Calculations on Ru(In) in Al₃InP₄ (P-43m) (chemically ordered alloy, elemental reservoirs (Δμ_i = 0 for all species)) with HSE06 hybrid DFT (remark: a hybrid suits this metal reservoir poorly; not checked against measurements) yield a ΔH_f (E_F = E_VBM + E_g/2) of 1.68 eV, a stable charge state q at midgap E_F of 0.00 e, a defect formation energy ΔH_D,q (q = +1, E_F = E_V) of 0.61 eV, a defect formation energy ΔH_D,q (q = 0, E_F = E_V) of 1.68 eV, a defect formation energy ΔH_D,q (q = -1, E_F = E_V) of 3.38 eV and a defect formation energy ΔH_D,q (q = -2, E_F = E_V) of 5.56 eV. With rev-vdW-DF2 with HSE06 band edges, we obtain for Ba(Mo) in rhombohedral MoS₂ (using elemental reference phases for the atomic chemical potentials) (remark: not checked against measurements) a ΔH_f (E_F = E_VBM + E_g/2) of 5.36 eV and a stable charge state q at midgap E_F of -1 e. With r2SCAN+rVV10 with HSE06 band edges, we obtain for Cr(Al) in Al₄Sb₃As (P-43m) (chemically ordered alloy, elemental reservoirs (Δμ_i = 0 for all species)) (remark: not checked against measurements) a ΔH_f (E_F = E_VBM + E_g/2) of 1.59 eV and a stable charge state q at midgap E_F of 0.00 e. With rev-vdW-DF2 with HSE06 band edges, we obtain for Sc(Hf) in ZrHfO₄ (P-1) (chemically ordered alloy, elemental reservoirs (Δμ_i = 0 for all species)) (remark: not checked against measurements) a ΔH_f (E_F = E_VBM + E_g/2) of 0.79 eV and a stable charge state q at midgap E_F of -1 e. With r2SCAN with HSE06 band edges, we obtain for Be(Ca) in fluorite CaF₂ (using elemental reference phases for the atomic chemical potentials) (remark: not checked against measurements) a ΔH_f (E_F = E_VBM + E_g/2) of 3.94 eV and a stable charge state q at midgap E_F of 0.00 e. With HSE06 hybrid DFT, we obtain for K(B) in BN (F-43m) (using elemental reference phases for the atomic chemical potentials) (remark: not converged with the cell's size; not checked against measurements) a ΔH_f (E_F = E_VBM + E_g/2) of 16.89 eV, a stable charge state q at midgap E_F of -1 e, a defect formation energy ΔH_D,q (q = +2, E_F = E_V) of 15.16 eV, a defect formation energy ΔH_D,q (q = +1, E_F = E_V) of 16.00 eV, a defect formation energy ΔH_D,q (q = 0, E_F = E_V) of 17.68 eV and a defect formation energy ΔH_D,q (q = -1, E_F = E_V) of 19.79 eV. With r2SCAN with HSE06 band edges, we obtain for Ce(W) in WO₃ (P2₁/c) (using elemental reference phases for the atomic chemical potentials) (remark: not checked against measurements) a ΔH_f (E_F = E_VBM + E_g/2) of 0.89 eV and a stable charge state q at midgap E_F of -2 e. Calculations on Sn(Sb) in orthorhombic Sb₂Se₃ (Pnma) (substitutional on Wyckoff site 4c, surrounded by 5 selenium atoms at a mean 2.84 Å, atoms taken from and returned to the pure elements) with HSE06 hybrid DFT (remark: not checked against measurements) yield a ΔH_f (E_F = E_VBM + E_g/2) of -0.11 eV, a stable charge state q at midgap E_F of -1 e, a defect formation energy ΔH_D,q (q = +1, E_F = E_V) of -0.38 eV and a defect formation energy ΔH_D,q (q = -1, E_F = E_V) of 0.61 eV. With rev-vdW-DF2 with HSE06 band edges, we obtain for Pdᵢ in In₄AsP₃ (P-43m) (chemically ordered alloy, elemental reservoirs (Δμ_i = 0 for all species)) (remark: a lower state may be missing; not checked against measurements) a ΔH_f (E_F = E_VBM + E_g/2) of 0.78 eV and a stable charge state q at midgap E_F of 0.00 e. With rev-vdW-DF2 with HSE06 band edges, we obtain for P on Te's site in BiSbTe3 (P2/m) (an ordered alloy, on the 2n site with 1 Sb + 2 Bi neighbours at a mean 3.04 Å, with the pure elements as reservoirs) (remark: an unsure finite-size correction; not checked against measurements) a ΔH_f (E_F = E_VBM + E_g/2) of 0.80 eV and a stable charge state q at midgap E_F of -1 e. Calculations on Mnᵢ in Zn₇MgSe₈ (F-43m) (chemically ordered alloy, elemental reservoirs (Δμ_i = 0 for all species)) with r2SCAN with HSE06 band edges (remark: a lower state may be missing; not checked against measurements) yield a ΔH_f (E_F = E_VBM + E_g/2) of 0.90 eV and a stable charge state q at midgap E_F of 2 e. Calculations on Liᵢ in zinc-blende CdS (F-43m) (using elemental reference phases for the atomic chemical potentials) with HSE06 hybrid DFT (remark: a lower state may be missing; not checked against measurements) yield a ΔH_f (E_F = E_VBM + E_g/2) of -1.76 eV, a stable charge state q at midgap E_F of 1 e and a defect formation energy ΔH_D,q (q = +1, E_F = E_V) of -2.82 eV. Calculations on Pb on Ge's site in cristobalite-like GeSe2 (I-42d) (with the pure elements as reservoirs) with r2SCAN+rVV10 with HSE06 band edges (remark: not checked against measurements) yield a ΔH_f (E_F = E_VBM + E_g/2) of 0.72 eV and a stable charge state q at midgap E_F of 0.00 e. With rev-vdW-DF2 with HSE06 band edges, we obtain for interstitial Fe in InAlP2 (P-4m2) (with the pure elements as reservoirs) (remark: a lower state may be missing; not checked against measurements) a ΔH_f (E_F = E_VBM + E_g/2) of 2.22 eV and a stable charge state q at midgap E_F of 1 e. With HSE06 hybrid DFT, we obtain for Au(Zn) in ZnMgSe₂ (P-4m2) (chemically ordered alloy, elemental reservoirs (Δμ_i = 0 for all species)) (remark: not checked against measurements) a ΔH_f (E_F = E_VBM + E_g/2) of 2.38 eV, a stable charge state q at midgap E_F of -1 e, a defect formation energy ΔH_D,q (q = +1, E_F = E_V) of 2.52 eV, a defect formation energy ΔH_D,q (q = 0, E_F = E_V) of 2.81 eV and a defect formation energy ΔH_D,q (q = -1, E_F = E_V) of 3.85 eV. Calculations on Bi on As's site in Al2SbAs (P-4m2) (an ordered alloy, with the pure elements as reservoirs) with rev-vdW-DF2 with HSE06 band edges (remark: not checked against measurements) yield a ΔH_f (E_F = E_VBM + E_g/2) of 1.26 eV and a stable charge state q at midgap E_F of 0.00 e.